First-principles data

According to HSE, Ti4CrN5 (space group I4/mmm) (remark: not the ground state; doubtful: it includes the strain energy of another functional's geometry) has an E_f of -1.6 eV per atom.

At the GGA-PBEsol level, Sc5As4Se (space group I4/m) shows a V/N of 20 Å³/atom.

At the r²SCAN level, AgHS (110) (space group Ama2) (film 4.3 angstroms in thickness) shows a calculated band-gap energy of 3.0 eV.

According to r²SCAN, a neutral germanium-site vacancy (VGe) (site 8 of 11) in Ge11Si5 (space group Cm) (supercell of 48 atoms) (remark: doubtful: a label or description may not fit the structure that was computed) has an average nearest-neighbor outward relaxation at the defect site of -0.608 Å and a maximum atomic displacement in the host lattice of 2.253 Å.

According to r²SCAN, CoC6N6H3 (space group P-31m) has a unit-cell parameter a of 6.405 Å and a unit cell dimension c of 5.600 Å. Experiment gives CoC6N6H3 (P-31m) a = 6.43, c = 5.7 Å (trigonal).

At the r²SCAN level, ZrMn6AlIn3Sn2 (space group P-6m2) shows a total magnetic moment per atom of 1.6 Bohr magnetons per atom.

According to GGA-PBEsol, a neutral zinc-site vacancy (VZn) (site 4 of 4) in CdZn7O8 (space group Pmm2) (32-atom supercell, referenced to the pure elements) has a formation energy E_f of 5.6 eV.

At the r²SCAN level, Sr2SbBr (100) (space group I41/amd) (film 9.7 angstroms in thickness) shows a surface energy of 0.4 J/m^2.

According to WC, LaIn2S4 (space group Cmmm) has a DOS near E_F (about ±0.4 eV) of 0.163 states/eV per atom.

According to MACE-MPA-0 (machine-learned potential), K6O2Se (11-20) (space group P-31m) (film 10.3 angstroms in thickness) has a surface energy of 0.2 J/m^2.

According to r²SCAN, scheelite HfGeO4 has a unit-cell parameter a of 4.854 Å and a unit cell dimension c of 10.52 Å. When HfGeO4 (I41/a) is measured, a = 4.862 Å (scheelite, X-ray diffraction).

At the r²SCAN level, a neutral cobalt-site vacancy (VCo) in LaCoN3 (space group P-1) (30-atom supercell, referenced to the pure elements) shows a formation energy E_f of 1.0 eV.

At the mBEEF level, Mg5IrPt4 (space group P4/mmm) (remark: doubtful) shows a DOS near E_F (about ±0.4 eV) of 0.356 states/eV per atom.

According to SOGGA, La2FeCoSn2N2 (space group P-4m2) (remark: doubtful: it includes the strain energy of another functional's geometry) has a ΔH_mix relative to LaCoSnN (P4/nmm) and LaFeSnN (P4/nmm) of 10.55 meV atom⁻¹.

According to GGA-PBEsol, Be substituting for Ge in Zr3GeO8 (space group I-42m) (1 in 4) has a net spin magnetic moment per cell of 0.000 μ_B and a highest spin magnetic moment among all atomic sites of 0.336 μ_B.

At the r²SCAN level, a neutral zirconium-site vacancy (VZr) in Zr3IrGa5 (space group P31m) (27-atom supercell, referenced to the pure elements) shows a formation energy E_f of 2.5 eV.

According to GGA-PBEsol, Au2Ag7 (10-10) (space group P-62m) (film 13.7 angstroms in thickness) has a work function Φ of 4.7 eV.

At the HSE level, a neutral tantalum-site vacancy (VTa) in TiTa2Nb6 (space group C2/m) (36-atom supercell, referenced to the pure elements) (remark: doubtful: it includes the strain energy of another functional's geometry) shows a formation energy E_f of 3.1 eV.

At the GGA-PBEsol level, Zr2MoGe6 (space group C222) shows a DOS near E_F (about ±0.2 eV) of 0.278 states/eV per atom, a Hill shear modulus of 103.5 GPa, an E_VRH of 249.0 GPa, an isotropic Poisson ratio (VRH) of 0.203, an aggregate compressional wave velocity V_P of 5.917 km/s and a transverse elastic wave velocity in the polycrystal of 3.612 km/s.

According to GGA-PBEsol, substitutional palladium on the tin site (PdSn) in Ag2ZnSnS4 (space group I-42m) (1-in-4 replacement) (remark: doubtful) has a net spin magnetic moment per cell of 0.306 μ_B and a highest spin magnetic moment among all atomic sites of 0.028 μ_B.

According to r2SCAN-L, the (010) surface of LaCoAl (space group C2/m) (8.9 Å film) has a work function Φ of 3.4 eV.

At the PET-MAD-S 1.6+D3(BJ) (machine-learned potential) level, HfSn4SSe9 (space group Cm) (remark: without LO-TO splitting) shows a highest optical phonon frequency at Γ of 297 cm-1.

According to r²SCAN, Hf2FePtSb2 (110) (space group I-42d) (film 6.6 angstroms in thickness) (remark: doubtful: so small a gap may close between the k-points) has a calculated band-gap energy of 0.1 eV.

At the GGA-PBEsol level, a neutral In vacancy (site 1 of 5) in MgIn12Sn3 (space group P4/mmm) (32-atom cell, from the pure elements) shows a formation energy E_f of 0.4 eV.